DFT results

When bis(cyclopentadienyl)ruthenium adsorbed on bare amorphous Al2O3 (1.11 nm² cell) is calculated with transition-state theory on ωB97M-V//r²SCAN+rVV10 (remark: not checked against measurements; includes a rearrangement of the surface; one patch of a glass that a learned potential made), the Arrhenius E_des for intact molecular desorption at 250 °C is 1.17 eV, the decadic logarithm of the molecular desorption rate constant in s⁻¹ at 150 °C is 3.2, the decadic logarithm of the molecular desorption rate constant in s⁻¹ at 250 °C is 5.9, the decadic logarithm of the molecular desorption rate constant in s⁻¹ at 350 °C is 7.7 and the decadic logarithm of the molecular desorption rate constant in s⁻¹ at 450 °C is 9.0. We ran transition-state theory on r²SCAN+rVV10 on the reaction Mo(CO)6 → Mo(CO)6* (between the inhibitors) at a full inhibitor layer of pyridine (bound by pyridine → C5H4N* + ½ H2; 4.6 per nm²), less one molecule per cell, on Mo (110), bare (1.54 nm² cell, gas at 10 Pa) (remark: not checked against measurements; from a constrained structure, not a true saddle; other bonds change too; the top may be a constrained point on the way into the layer; with estimated vibrations) and found that its log10 of the site-normalized net reaction rate in s⁻¹ at 250 °C, with competing channels neglected is 2.9 and its log10 of the site-normalized net reaction rate in s⁻¹ at 350 °C, with competing channels neglected is 1.7. When bis(acetylacetonato)dioxomolybdenum adsorbed on TiN(100) (clean surface) (1.78 nm² cell) is calculated with r²SCAN+rVV10 (remark: crowded by its periodic images; the adsorbed molecule has a nearly broken bond), the shortest distance from the molecule's O to the surface's Ti is 1.82 angstrom, the shortest distance from the molecule's Mo to the surface's N is 2.14 angstrom, the maximum adsorption-induced Mo–O bond stretching in the molecule is 144 % and the Bader net charge of the adsorbate is -1.85 e. We ran transition-state theory on HSE06-D3(BJ)//r²SCAN+rVV10 on the reaction Hf(OiPr)4 → HfC12H28O4(H)* (in which the surface's Si-H bond parts, with what it took from the surface in brackets; Hf(OiPr)4 = tetraisopropoxohafnium) on dimerized Si(100)-(2×1) surface saturated with one H atom per dimer atom (2.36 nm² cell, gas at 10 Pa) (remark: r2SCAN+rVV10 missed its lab check on sticking probabilities; with estimated vibrations) and found that its log10 of the rate constant from the adsorbed state in s⁻¹ at 250 °C is 2.3. When the reaction Hf(NMe2)4 → Hf(NMe2)3* + NMe2* (Hf(NMe2)4 = tetrakis(dimethylamido)hafnium) on a-HfO2 with 6.7 F/nm² (1.19 nm² cell) is calculated with r²SCAN+rVV10 (remark: this method missed its lab check on barriers; a lower path may exist; one patch of a glass that a learned potential made; the saddle may be that of another motion; the slab has a lower form), the reaction barrier from the adsorbed state is 1.37 eV and the transition-state energy referenced to the reactants at infinite separation is -1.54 eV. When the reaction Mo(NtBu)2(NMe2)* + H2 → MoH(NtBu)2* + HNMe2 on a-Ta2O5 (4.7 OH/nm²) after the reaction O-H* + Mo(NtBu)2(NMe2)2 → O-Mo(NtBu)2(NMe2)* + HNMe2 (1.27 nm² cell, gas at 10 Pa) is calculated with transition-state theory on optB88-vdW//r²SCAN+rVV10 (remark: not checked against measurements; one patch of a glass that a learned potential made; the reference surface relaxed to a lower form; the slab has a lower form), the log10 of the site-normalized net reaction rate in s⁻¹ at 150 °C, with competing channels neglected is -10.9, the log10 of the site-normalized net reaction rate in s⁻¹ at 250 °C, with competing channels neglected is -8.3, the log10 of the site-normalized net reaction rate in s⁻¹ at 350 °C, with competing channels neglected is -6.6 and the log10 of the site-normalized net reaction rate in s⁻¹ at 450 °C, with competing channels neglected is -5.4. When the reaction MoCl5 → MoCl4* + Cl* at a full inhibitor layer of aniline (bound by aniline → C6H6N* + ½ H2; 4.0 per nm²) on Ru(0001) surface covered by a quarter monolayer of oxygen on hcp sites in a (2×2) pattern (1.76 nm² cell, gas at 10 Pa) is calculated with transition-state theory on rev-vdW-DF2//r²SCAN+rVV10 (remark: not checked against measurements; each molecule is taken to wait as the bound ion; from a constrained structure, not a true saddle; the adsorbed precursor is ionized, so this holds only at about one per cell; the product can fall back, so it assumes a further step that takes 1 s; the top may be a constrained point on the way into the layer; with estimated vibrations), the log10 of the site-normalized net reaction rate in s⁻¹ at 250 °C, with competing channels neglected is -7.7, the log10 of the site-normalized net reaction rate in s⁻¹ at 400 °C, with competing channels neglected is -9.1 and the log10 of the site-normalized net reaction rate in s⁻¹ at 550 °C, with competing channels neglected is -10.0. We ran rev-vdW-DF2//r²SCAN+rVV10 on the reaction MoCl5 → MoCl4* + Cl* at a full inhibitor layer of butanethiol (bound by BuSH + OH* → C4H9S* + H2O; 5.8 per nm²) on OH-terminated hexagonal La2O3(0001) at a coverage of 10.0 OH nm⁻² (1.20 nm² cell) (remark: not checked against measurements; a structure isn't fully relaxed; a surface atom is drawn up, over an unknown barrier; from a constrained structure, not a true saddle; the slab has a lower form; the surface has many forms, and lower ones may exist) and found that its transition-state energy referenced to the reactants at infinite separation is 3.43 eV, its reaction barrier from the adsorbed state is 3.90 eV and its change in transition-state energy on inhibition, inhibited minus uninhibited, most favourable site on each surface is 7.08 eV. When the reaction [C6H6N]* + HfCl4 → Cl* + [C6H6N]HfCl3* at a full inhibitor layer of aniline (bound by aniline → C6H6N* + ½ H2; 3.5 per nm²), less one molecule per cell, on W(110) with a (2×1) array of threefold-coordinated O adatoms at a coverage of 0.5 ML (1.70 nm² cell, gas at 10 Pa) is calculated with transition-state theory on rev-vdW-DF2//r²SCAN+rVV10 (remark: not checked against measurements; from a constrained structure, not a true saddle; other bonds change too; the product can fall back, so it assumes a further step that takes 1 s; with estimated vibrations), the log10 of the site-normalized net reaction rate in s⁻¹ at 150 °C, with competing channels neglected is 1.9, the log10 of the site-normalized net reaction rate in s⁻¹ at 250 °C, with competing channels neglected is 0.0 and the log10 of the site-normalized net reaction rate in s⁻¹ at 350 °C, with competing channels neglected is -2.1. We ran ωB97M-V//r²SCAN+rVV10 on the reaction O-H* + AlHMe2 → O-AlHMe* + CH4 (AlHMe2 = hydridodimethylaluminium) on a-SiO2 with a surface OH coverage of 4.1 per nm² (1.45 nm² cell) (remark: r2SCAN+rVV10 missed its lab check on barriers; one patch of a glass that a learned potential made; the slab has a lower form) and found that its reaction barrier from the adsorbed state is 0.52 eV and its transition-state energy referenced to the reactants at infinite separation is -0.74 eV. When the reaction Mo(C6H6)(C6H6·H)* + H2 → Mo(C6H6·H)(H2)* + C6H6 (with the co-reactant's H-H bond parted) on β-Si3N4(0001) with 6.0 OH and 6.0 NH per nm², carrying the product of O-H* + Mo(C6H6)2 → O-Mo(C6H6)(C6H6·H)* (1.50 nm² cell) is calculated with r²SCAN+rVV10 (remark: not checked against measurements; the slab has a lower form), the reaction energy to the adsorbed products, relative to the separated reactants is 0.03 eV, the overall reaction energy, separated reactants to separated products is 0.39 eV and the energy of desorption of the volatile product is 0.36 eV. We ran r²SCAN+rVV10 on MoCl5 adsorbed on bare W2N(001) with the tetragonal β-Mo2N structure (1.46 nm² cell) (remark: not checked against measurements; the slab has a lower form) and found that its adsorption energy of the intact molecule, negative when bound is -8.21 eV. When the reaction Ru(C5H5)* + H2 → RuH* + CpH on amorphous TiO2 (4.1 OH nm⁻²) after the ligand exchange O-H* + RuCp2 → O-Ru(C5H5)* + CpH (1.46 nm² cell, gas at 10 Pa) is calculated with transition-state theory on r²SCAN+rVV10 (remark: not checked against measurements; a higher saddle may lie on the way; includes a rearrangement of the surface; one patch of a glass that a learned potential made; the adsorbed and transition states count from slightly different forms of the surface; the reference surface relaxed to a lower form; with estimated vibrations), the log10(A / s⁻¹) for the reaction from the adsorbed state at 250 °C is 12.9 and the log10 of the rate constant from the adsorbed state in s⁻¹ at 250 °C is -0.1. When the reaction O-[C4H12NSi]* + Hf(NMe2)4 → O-Hf(NMe2)3* + [C4H12NSi]NMe2 (Hf(NMe2)4 = tetrakis(dimethylamido)hafnium) at a full inhibitor layer of bis(dimethylamino)dimethylsilane (bound by SiMe2(NMe2)2 + H* → SiC4H12N* + C2H7N; 2.8 per nm²) on wurtzite CoO(0001) with 5.7 bridging OH per nm² (a model of native cobalt oxide) (1.40 nm² cell, gas at 10 Pa) is calculated with transition-state theory on r²SCAN+rVV10 (remark: not checked against measurements; from a constrained structure, not a true saddle; other bonds change too; with estimated vibrations), the log10 of the rate constant from the adsorbed state in s⁻¹ at 250 °C is -34.1 and the log10 γ (γ = reaction probability per collision) at 250 °C is -48.0. When the reaction C2H2N3* + H2 → triazole + H* at a full inhibitor layer of 1,2,4-triazole (bound by triazole → C2H2N3* + ½ H2; 5.4 per nm²) on Cu (111), bare (1.48 nm² cell, gas at 10 Pa) is calculated with transition-state theory on optB88-vdW//r²SCAN+rVV10 (remark: r2SCAN+rVV10 missed its lab check on layers' densities and losses; a higher saddle may lie on the way; a lower path may exist; an unconfirmed saddle; the loss may only thin the layer; with estimated vibrations), the log10 of the site-normalized net reaction rate in s⁻¹ at 150 °C, with competing channels neglected is -9.2, the log10 of the site-normalized net reaction rate in s⁻¹ at 250 °C, with competing channels neglected is -6.7, the log10 of the site-normalized net reaction rate in s⁻¹ at 350 °C, with competing channels neglected is -5.0 and the log10 of the site-normalized net reaction rate in s⁻¹ at 450 °C, with competing channels neglected is -3.7. When the reaction Ge-H* + MoOCl4 → Ge-(MoOCl4·H)* on dimerized Ge(100)-(2×1) surface saturated with one H atom per dimer atom (1.28 nm² cell) is calculated with r²SCAN+rVV10, the d_TS(H–Mo) of the bond formed in the reaction is 1.76 angstrom, the d_TS(O–Ge) of the bond formed in the reaction is 2.22 angstrom, the d_TS(Ge–H) of the bond cleaved in the reaction is 1.78 angstrom and the TS imaginary frequency (lower bound) is 139 1/cm.